Simulation summary

## CMoNNb (P3m1), uniaxially strained by +1% along [1-100]
SevenNet-l3i5 (machine-learned potential) results
E_strained − E_unstrained: 0.718 meV/atom
σ_uniaxial (tensile > 0): 2.138 GPa